| Crystal | Case | Functional | Remark | log10[k(1000 °C)/s⁻¹], starting from the adsorbed state |
|---|---|---|---|---|
| clean Si(001)-2×1, strained by −3.0% in its plane | reaction Si2H6(g) → Si2H5* + H* (dissociative adsorption) at the two atoms of one dimer (bare Si and bare Si), 2.22 nm² cell | transition-state theory on HSE06-D3(BJ)//r²SCAN+rVV10 | r2SCAN+rVV10 missed its lab check on barriers | 10.6 |